First-principles data

LAK gives Al replacing Ti in the TiN(001) / a-Al2O3 / TiN(001) stack with 5.2 O atoms per nm² in excess (2.0 Å from the electrode's outer plane at interface 1, at a site bonded to 5 N + 1 O, 8.6×10¹³ per cm²) (remark: one site in one model; the defect moves or rebonds away from this site; includes another atom's leaving its site) a Bader charge of the Al atom of 2.60 e.

LAK predicts that Al on N's site in a stack of monoclinic HfO2(010) between TiN(001) electrodes (2.4 Å from the electrode's outer plane at interface 1, at a site bonded to 5 Ti, 9.4×10¹³ per cm²) (remark: one site in one model; the defect moves or rebonds away from this site; unstable Bader basins) has a Bader charge of the Al atom of 2.53 e.

r2SCAN+rVV10 predicts that Al_{i} in greenockite (CdS) (remark: the guest may have taken a host atom's site) has a net atomic charge of Al from Bader analysis, defect charge state +3 of 2.36 e, a net atomic charge of Al from Bader analysis, defect charge state +2 of 2.35 e and a net atomic charge of Al from Bader analysis, defect charge state +1 of 2.32 e.

r2SCAN+rVV10 predicts that a top Al atom (originally bonded to 5 F) carrying 2 H (the surface has 2 F fewer) on α-AlF3(11-20) (1.39 nm² cell) has a Bader charge of the Al atom of 2.50 e, an overall QTAIM (Bader) charge of the ligands of -1.49 e, an Al atom outward displacement of 0.07 angstrom, a minimum bond length of the Al atom to the surface of 1.78 angstrom and a no. of Al-surface bonds left of 3.

DFT (r2SCAN) predicts that Al_{Zr} in ordered Hf0.5Zr0.5O2 (space group Cmmm) has a net atomic charge of Al from Bader analysis, defect charge state +1 of 2.60 e and a net atomic charge of Al from Bader analysis, defect charge state -1 of 2.60 e.

r2SCAN+rVV10 predicts that Al_{i} in 2H-WSe2 (remark: this charge state isn't settled) has a net atomic charge of Al from Bader analysis, defect charge state +3 of 2.20 e.

r2SCAN+rVV10 gives a top Al atom (originally bonded to 3 O and 3 F) carrying 3 NMe2 (the surface has 3 F fewer) on fluorinated α-Al2O3(0001), with 15.3 F per nm² (1.37 nm² cell) a Bader charge of the Al atom of 2.52 e, an overall QTAIM (Bader) charge of the ligands of -2.40 e, an Al atom outward displacement of 2.69 angstrom, a minimum bond length of the Al atom to the surface of 1.86 angstrom and a no. of Al-surface bonds left of 1.

DFT (PBEsol) predicts that Al on Ti's site in a stack of orthorhombic Hf0.5Zr0.5O2 between TiN(111) electrodes with 5.6 more O per nm² (in the electrode's outer plane at interface 1, at a site bonded to 3 N + 3 O, 6.3×10¹³ per cm²) (remark: one site in one model) has a Bader charge of the Al atom of 2.50 e.

LAK gives Al on Ru's site in a stack of amorphous HfO2 between Ru(0001) electrodes (in the electrode's outer plane at interface 1, at a site bonded to 1 Hf + 9 Ru, 10.5×10¹³ per cm²) (remark: one site in one model) a Bader charge of the Al atom of 1.44 e.

DFT (r2SCAN) gives Al_{Nb} in ζ-Nb2O5 a net atomic charge of Al from Bader analysis, defect charge state 0 of 2.61 e, a net atomic charge of Al from Bader analysis, defect charge state -1 of 2.61 e and a net atomic charge of Al from Bader analysis, defect charge state -2 of 2.61 e.

DFT (r2SCAN) gives interstitial Al in diamond cubic Si (space group Fd-3m) (remark: may be far off, from a poor partition) a net atomic charge of Al from Bader analysis, defect charge state +2 of 1.95 e and a net atomic charge of Al from Bader analysis, defect charge state +1 of 1.67 e.

DFT (r2SCAN) gives Al_{Ga} in monoclinic Ga2O3 (on the 4i site with 4 O neighbours at a mean 1.85 Å) a net atomic charge of Al from Bader analysis, defect charge state 0 of 2.57 e.